Calculated properties

Calculations on the product complex of the gas-phase ligand exchange Ir(hfac)(CO)2 + SiH2Cl2 → IrCl(CO)2 + SiH2ClOC(CF3)(CHC(CF3)(O)) (singlet; hfac: hexafluoroacetylacetonate) with ωB97X-D3(BJ) yield an Ir–O separation for the bond that undergoes scission in the reaction of 3.81 Å, an iridium-oxygen bond order from Mayer analysis for the bond that the reaction breaks of 0.00, a Si–Cl separation for the bond that undergoes scission in the reaction of 2.71 Å, a silicon-chlorine bond order from Mayer analysis for the bond that the reaction breaks of 0.33, an Ir-Cl bond distance (bond that forms during the reaction) of 2.36 Å and a Mayer bond index of the Ir-Cl bond that the reaction creates of 0.55.